{"compound": "ZrReSe4", "space_group": "No. 2", "method": "r2SCAN+D3(BJ)", "density of states within about 0.4 eV of the Fermi level [states/eV per atom]": 0.446}
{"compound": "Rb8Pt2AsP3", "space_group": "No. 8", "method": "WC", "density of states within about 0.4 eV of the Fermi level [states/eV per atom]": 0.703}